Calculated properties

AlClI2(ads) → AlI2(ads) + Cl(ads) on Al/Cu-terminated η2-CuAl(001) in the b < c < a axis setting | harmonic transition-state theory on r²SCAN+rVV10//rev-vdW-DF2 (remark: the same calculation in rev-vdW-DF2 missed its lab check on barriers) | lg(k_fwd/s⁻¹) at 200 °C: 7.8 | lg(k_fwd/s⁻¹) at 300 °C: 8.7 | lg(k_fwd/s⁻¹) at 400 °C: 9.3 | log10 of the site-normalized backward rate constant in s⁻¹ at unit coverages, 300 °C: 9.3 | log10 of the reactive sticking coefficient at 300 °C: 0.0
decomposition of chemisorbed or physisorbed CoI2 to surface-bound CoI and I on Co/Si-terminated CoSi2(110) | harmonic transition-state theory on optB88-vdW//rev-vdW-DF2 (remark: the same calculation in rev-vdW-DF2 missed its lab check on barriers; DFT didn't follow the whole path) | lg(k_fwd/s⁻¹) at 200 °C: 11.5 | lg(k_fwd/s⁻¹) at 300 °C: 11.7 | lg(k_fwd/s⁻¹) at 400 °C: 11.9 | log10 of the site-normalized backward rate constant in s⁻¹ at unit coverages, 300 °C: 3.8